Calculated properties

Calculations on Be3P2 in Ia-3 with HSE06 yield a ΔEf of -0.30 eV per atom.
With r2SCAN, we obtain for NaVS2 in C2/m a calculated band gap Eg of 0.00 eV.